Simulation summary

| Compound | Case | Theory | Remark | Principal value of A(⁶⁹Ga) closest to zero [MHz] | Gallium-69 hyperfine parameter along the principal axis of second-strongest coupling [MHz] | ⁶⁹Ga A-tensor eigenvalue of largest magnitude [MHz] |
|---|---|---|---|---|---|---|
| gallium nitride (GaN) | Cd_Ga-F_i, charge -1, spin 1/2, about C1 symmetry, nucleus: Ga with 4 N at 1.94 to 1.96 Å, 1.96 Å from the atom with the most spin | HSE | the isotropic part lacks core polarization | -85.8 | -86.8 | -92.0 |